DFT results

[one-shot HSE06 on r2SCAN+rVV10 orbitals and geometries] free-standing (110) slab of polar orthorhombic (Pca21) ZrO2 with 8 cation layers, c-axis polarization, 1 NH3 added to each side of the slab, in-plane cell area 37 Å² (remark: not checked against measurements; sensitive to the arrangement of H; the k-mesh can miss a band edge): ionisation energy I (mean of top and bottom faces) = 6.59 eV, electron affinity E_vac − EC (avg. of both sides) = 1.23 eV, calculated band gap (counting any surface states) = 5.4 eV
[r2SCAN+rVV10] a free-standing (101) film of 8 cation layers cut from polar orthorhombic (Pca21) HfO2, polar axis c, bare (remark: the same calculation in HSE06 missed its lab check; it may have no barrier to the lower form; only metastable; the k-mesh can miss a band edge): ionization energy from the bulk VBM at the positive polar surface = 5.47 eV, ionisation energy I from bulk Ev at the surface with negative bound charge = 8.10 eV
[r2SCAN+rVV10] M-phase (P21/c) Hf0.5Zr0.5O2 (011) film with 8 layers of metal ions and vacuum on both sides, hafnium planes alternating with zirconium planes, each surface having 3 oxygen atom(s) per 38 Å² cell replaced with 2 fluorine atoms apiece (remark: not checked against measurements; the k-mesh can miss a band edge): IE (higher-E_vac face) = 9.84 eV, ionisation energy I measured to the lower of the slab's two vacuum levels = 9.77 eV, EA (higher-vacuum-level surface) = 5.26 eV, electron affinity χ at the face with the lower vacuum level = 5.20 eV, calculated band gap (counting any surface states) = 4.6 eV